Task: estimate the r2SCAN meta-GGA result for a (0001)-oriented Al₅CN₄ surface [#160].
Answer: surface energy 2.1 J/m2

Task: estimate the HSE06 with spin-orbit coupling where it matters, averaged at 300 K, over all directions result for AgCsTe [#12] (carriers: both).
Answer: mean hole mass in HSE06 0.52 mₑ

Q: What does r2SCANh give for MgGa(CN₂)₂(OH) [#9] (remark: without LO-TO splitting)?
A: The highest zone-center phonon frequency is 3771 cm-1.

Q: What does r2SCAN meta-GGA give for ZnRuO4 [P2/c] (remark: without scattering by spins)?
A: The lattice thermal conductivity along a at 300 K by the Boltzmann equation in r2SCAN is 4.30 W/(m K), the lattice thermal conductivity along b at 300 K by the Boltzmann equation in r2SCAN is 3.49 W/(m K), the lattice thermal conductivity along c at 300 K by the Boltzmann equation in r2SCAN is 7.51 W/(m K), the mean lattice thermal conductivity with one isotope of each element at 300 K by the Boltzmann equation in r2SCAN is 5.16 W/(m K) and the lattice thermal conductivity in its best direction at 300 K by the Boltzmann equation in r2SCAN is 7.53 W/(m K).

Q: What does Boltzmann equation in PET-MAD, on a structure that the potential relaxed and DFT didn't give for Lu3MgAs3Te [I-43m] (temperature: 300)?
A: The mean width of the phonons, as a share of their frequency, at 300 K by the Boltzmann equation in a learned potential is 1.16 %, the share of the lattice thermal conductivity that is tunnelling between modes at 300 K by the Boltzmann equation in a learned potential is 5.50 % and the share of the heat-carrying phonons' scattering that is by four-phonon collisions at 300 K by the Boltzmann equation in a learned potential is 4.2 %.

Q: What does full matrix elements in PBEsol, on HSE06's bands give for SeTeW [#187] (carriers: holes)?
A: The hole mobility from full matrix elements is 980 cm²/(V s).

Task: estimate the r2SCAN+rVV10 result for AgCs₂Se₄V [#72].
Answer: shear modulus 10 GPa and Young's modulus 25 GPa

Task: estimate the r2SCAN meta-GGA result for AlBe₂LiS₄ [#14].
Answer: volume 17 Å³/atom